transition-state theory on RPBE//r2SCAN+rVV10 predicts that the etch step (*O)SiF3 + HCl(g) → *OH + SiClF3(g) (HCl breaking the last Si-O back bond; once the site has reacted with 2 HF) on α-quartz SiO2(10-10) with 7.6 vicinal silanols per nm² (1.31 nm² cell) (remark: r2SCAN+rVV10 missed its lab check on barriers; a higher saddle may lie on the way) has a log10 of the reaction rate per free site in s⁻¹ from the gas phase at 1 Torr and 25 °C of -25.8, a log10 of the reaction rate per free site in s⁻¹ from the gas phase at 1 Torr and 250 °C of -14.0 and a log10 of the reaction rate per free site in s⁻¹ from the gas phase at 1 Torr and 600 °C of -7.6.

transition-state theory on RPBE//r2SCAN+rVV10 predicts that the etch step ClF3(g) → ClF (near the surface, with no covalent bond to it) + F (held as an anion, near the surface but with no covalent bond to it) + F (on the site's own Si), with the surface's Si-Si parted (the first reaction of ClF3 near the Si-Si dimer bond of (*Si)2(*SiCl)SiCl) on chlorine-passivated Si(100)-2×1 surface with one chlorine atom on each dimer atom (cell area 1.18 nm²) (remark: r2SCAN+rVV10 missed its lab check on barriers; a spin crossing wasn't calculated; another bond may react more easily; the path was followed in a higher electronic state) has a log10 of the reaction rate per free site in s⁻¹ from the gas phase at 1 Torr and 25 °C of -12.3, a log10 of the reaction rate per free site in s⁻¹ from the gas phase at 1 Torr and 250 °C of -6.3 and a log10 of the reaction rate per free site in s⁻¹ from the gas phase at 1 Torr and 600 °C of -3.0.

transition-state theory on HSE06-D3(BJ)//r2SCAN+rVV10 with a ωB97M-V cluster correction gives the reaction Si2Cl6(g) → Si2Cl5* + Cl* (dissociative adsorption) at two bonded surface atoms (bare Ge and bare Ge) on otherwise hydrogen-terminated Ge(110) surface (1.36 nm² supercell) (remark: r2SCAN+rVV10 missed its lab check on barriers) a log10 of the reaction rate per free site in s⁻¹ from the gas at 1 Torr and 300 °C of -0.4, a log10 of the reaction rate per free site in s⁻¹ from the gas at 1 Torr and 400 °C of -0.3, a log10 of the reaction rate per free site in s⁻¹ from the gas at 1 Torr and 500 °C of -0.2, a lg(k/s⁻¹), adsorbed state → TS, at 300 °C of 6.9, a lg(k/s⁻¹), adsorbed state → TS, at 400 °C of 7.6 and a lg(k/s⁻¹), adsorbed state → TS, at 500 °C of 8.2.